DFT results

- MgHgZn₃S₃Te₂ in Cm, monoclinic: MACE-MPA-0+D3(BJ) (machine-learned potential) frequency of the lowest Γ-point optical mode (negative values denote imaginary frequencies) 31.05 1/cm
- La₆BiO₁₂ in R-3, rhombohedral: MACE-MPA-0 (machine-learned potential) frequency of the lowest Γ-point optical mode (negative values denote imaginary frequencies) 78.30 1/cm
- Cd₄HgSTe₄ in R3m, rhombohedral: PET-MAD-S 1.6+D3(BJ) (machine-learned potential) frequency of the lowest Γ-point optical mode (negative values denote imaginary frequencies) 15.72 1/cm
- GaSeI in P2₁/m, monoclinic: SevenNet-0+D3(BJ) (machine-learned potential) frequency of the lowest Γ-point optical mode (negative values denote imaginary frequencies) 34.11 1/cm
- ZnCdSn₃O₈ in Cm, monoclinic, [010] axis strained uniaxially by +1%: r²SCAN frequency of the lowest Γ-point optical mode (negative values denote imaginary frequencies) 98.99 1/cm, orientationally averaged electronic relative permittivity εr,∞ 3.969, long-wavelength refractive index n∞ averaged over polarisation directions 1.992
- LiZnP in P6₃mc, hexagonal: PET-OMAD-S (machine-learned potential) frequency of the lowest Γ-point optical mode (negative values denote imaginary frequencies) 112.6 1/cm
- NbRu₂ in Immm, orthorhombic: PET-OMat-S (machine-learned potential) frequency of the lowest Γ-point optical mode (negative values denote imaginary frequencies) 107.2 1/cm
- BaSr₂Cd in I4/mmm, tetragonal: HISS frequency of the lowest Γ-point optical mode (negative values denote imaginary frequencies) 40.14 1/cm
- MgZr₃ in I4/mmm, tetragonal: HISS frequency of the lowest Γ-point optical mode (negative values denote imaginary frequencies) 75.63 1/cm
- SbSI in C2/m: DFT-LDA frequency of the lowest Γ-point optical mode (negative values denote imaginary frequencies) 53.29 1/cm
- Fe2P-type Pd₂Ge, under +5.4% shear between [0001] and [11-20]: GGA-PBEsol frequency of the lowest Γ-point optical mode (negative values denote imaginary frequencies) 60.22 1/cm
- Mg₃ZnSe₄ in P-43m, cubic: r²SCAN frequency of the lowest Γ-point optical mode (negative values denote imaginary frequencies) 79.10 1/cm, orientationally averaged electronic relative permittivity εr,∞ 4.702, long-wavelength refractive index n∞ averaged over polarisation directions 2.168, refractive index difference ne − no 0.000
- NiAs-type PtSn: PET-OMat-S (machine-learned potential) frequency of the lowest Γ-point optical mode (negative values denote imaginary frequencies) 76.34 1/cm
- CsNaHgS₂ in I-4m2, tetragonal: GGA-PBEsol frequency of the lowest Γ-point optical mode (negative values denote imaginary frequencies) 40.27 1/cm
- MgVFe4 in F-43m: GGA-PBEsol (remark: doubtful) frequency of the lowest Γ-point optical mode (negative values denote imaginary frequencies) 166.9 1/cm
- Rb₄KH₅ in R-3m, rhombohedral: r²SCAN frequency of the lowest Γ-point optical mode (negative values denote imaginary frequencies) 34.09 1/cm, orientationally averaged electronic relative permittivity εr,∞ 2.632, long-wavelength refractive index n∞ averaged over polarisation directions 1.622, refractive index difference ne − no 0.001